DFT results

the reaction Hf(NH)F3* → HfF3* + NH* on Hf/N-terminated HfN(100) was studied in rev-vdW-DF2, where its transition-state Hf–N bond length for the bond being broken equals 3.56 Å, its modulus of the imaginary harmonic frequency of the transition structure on a rigid slab equals 215 cm-1, its Bader charge on the adsorbate in the transition state (net) equals -1.48 e and its zero-point energy correction to the forward activation energy equals -0.04 eV.